| Crystal | System | Method | Remark | Mean cation Bader charge in cation layer 1 (counted from the polarization's positive face) [e] | Mean cation Bader charge in cation layer 2 (counted from the polarization's positive face) [e] | Mean cation Bader charge in cation layer 3 (counted from the polarization's positive face) [e] | Mean cation Bader charge in cation layer 4 (counted from the polarization's positive face) [e] | Mean cation Bader charge in cation layer 5 (counted from the polarization's positive face) [e] |
|---|---|---|---|---|---|---|---|---|
| polar o-phase (Pca21) ZrO2 (111) film with 5 layers of metal ions and vacuum on both sides | polar direction c, strained -1.5% along both in-plane directions, no surface passivation | r²SCAN+rVV10 | not checked against measurements | 2.65 | 2.68 | 2.68 | 2.68 | 2.65 |